According to VASP (mBJ), 10 µm of 3C-GaN, doped to 2e15 cm⁻³ has a breakdown voltage of 1630 V and an electrons' drift velocity at breakdown of 1.05 10⁷ cm/s. At the VASP (mBJ) level, a 1.5-µm-thick Ga₂AsP layer doped at 1 × 10¹⁵ cm⁻³ shows a breakdown voltage of 67.2 V and an electrons' ionisation threshold of 3.16 eV. At the VASP (PBE) level, a 7 µm zinc-blende AlGaN₂ layer doped at 1×10¹⁶ cm⁻³ shows a breakdown voltage of 1280 V, a log10 of the tunnelling current at breakdown of -5.66 A/cm², a field at which electrons ionise 10⁴ times per cm of 3.42 MV/cm, an electrons' drift velocity at breakdown of 1.03 10⁷ cm/s and a holes' ionisation threshold of 3.81 eV. According to VASP (mBJ), 25 um 2H-AlGa₃N₄ with 2E15/cm3 doping has a breakdown voltage of 7420 V, a peak field at breakdown of 3.47 MV/cm, a log10 of the tunnelling current at breakdown of -12.2 A/cm² and a field at which electrons ionise 10⁴ times per cm of 5.10 MV/cm. At the VASP (mBJ) level, a 1.4 µm thick Al₃InAs₃Sb layer with a doping concentration of 3 × 10¹⁶ cm⁻³ shows a breakdown voltage of 41.2 V, a log10 of the tunnelling current at breakdown of -13.9 A/cm², an electrons' ionisation threshold of 2.88 eV and an electrons' drift velocity at breakdown of 0.509 10⁷ cm/s. According to VASP (PBE), a 0.66-µm-thick Ga₃InP₄ layer doped at 1 × 10¹⁵ cm⁻³ has a breakdown voltage of 31.4 V, a log10 of the tunnelling current at breakdown of -12 A/cm² and a field at which holes ionise 10⁴ times per cm of 0.428 MV/cm. At the Quantum ESPRESSO (PBE) level, a 10 µm zinc-blende Al₂GaInN₄ layer doped at 1×10¹⁶ cm⁻³ shows a breakdown voltage of 1190 V, a log10 of the tunnelling current at breakdown of -0.421 A/cm² and a holes' ionisation threshold of 2.64 eV. At the VASP (mBJ) level, a 10 µm wurtzite AlN layer with a doping concentration of 6×10¹⁶ cm⁻³ shows a breakdown voltage of 2690 V, a peak field at breakdown of 8.40 MV/cm, a log10 of the tunnelling current at breakdown of -7.05 A/cm² and an electrons' drift velocity at breakdown of 0.673 10⁷ cm/s. According to VASP (PBE), a 10 µm zinc-blende GaP layer doped at 1×10¹⁶ cm⁻³ has a breakdown voltage of 84.0 V, a peak field at breakdown of 0.493 MV/cm, an electrons' drift velocity at breakdown of 0.714 10⁷ cm/s and a holes' ionisation threshold of 2.56 eV. According to VASP (mBJ), a cubic (3C) SiC layer with a thickness of 20 µm and a doping density of 4 × 10¹⁵ cm⁻³ has a breakdown voltage of 1280 V, a peak field at breakdown of 1.34 MV/cm and a field at which electrons ionise 10⁴ times per cm of 1.52 MV/cm. According to VASP (PBE), a 0.95-µm-thick AlInP₂ layer doped at 1 × 10¹⁵ cm⁻³ has a breakdown voltage of 56.2 V, a log10 of the tunnelling current at breakdown of -15.7 A/cm², an electrons' drift velocity at breakdown of 0.639 10⁷ cm/s and a field at which holes ionise 10⁴ times per cm of 0.617 MV/cm. According to VASP (mBJ), a 20-µm-thick 4H-B₂AsP layer with a doping concentration of 7 × 10¹⁵ cm⁻³ has a breakdown voltage of 600 V, a peak field at breakdown of 1.23 MV/cm and a field at which electrons ionise 10⁴ times per cm of 1.41 MV/cm.